{"formula": "Sb₂Te₂Se", "sg": "P3̄m1", "case": "temperature: 300", "xc": "r²SCAN+rVV10", "lattice thermal conductivity along c at 300 K by the Boltzmann equation in r2SCAN [W/(m K)]": 0.63}
{"formula": "zinc metagermanate ilmenite", "case": "temperature: 300, grain: 20", "xc": "r2SCAN", "lattice thermal conductivity along c at 300 K by the Boltzmann equation in r2SCAN [W/(m K)]": 7.29}
{"formula": "aragonite (calcium carbonate)", "case": "temperature: 300", "observed": "thermal conductivity 2.3 W/(m K) (aragonite, 298 K, average of literature measurements, mostly 20-35 C)", "xc": "r2SCAN", "lattice thermal conductivity along c at 300 K by the Boltzmann equation in r2SCAN [W/(m K)]": 2.55}
{"formula": "BeGeN₂", "sg": "P4̄m2", "case": "temperature: 300", "xc": "r²SCAN+rVV10", "lattice thermal conductivity along c at 300 K by the Boltzmann equation in r2SCAN [W/(m K)]": 71.84}